Calculations on Li3Zn4VO8 (C2/m, #12) with PBE+U yield a magnetic moment of 0.00 μB per atom.